According to PBEsol, cubic SrTiO3 (space group Pm-3m) (+1.5% biaxial strain in the (001) plane) has a lowest zone-centre optic mode frequency (negative when imaginary) of -163.6 cm^-1. According to LDA, In2SeS (space group P-6m2) has a lowest zone-centre optic mode frequency (negative when imaginary) of 23.63 cm^-1. At the PET-OMat-S (machine-learned potential) level, ordered Hf<sub>0.25</sub>Zr<sub>0.25</sub>Ti<sub>0.5</sub>Si<sub>2</sub> (space group Amm2) shows a lowest zone-centre optic mode frequency (negative when imaginary) of 139.5 cm^-1. At the PET-OMat-S (machine-learned potential) level, Ni3Au3Sn2 (space group Pm) shows a lowest zone-centre optic mode frequency (negative when imaginary) of 29.62 cm^-1.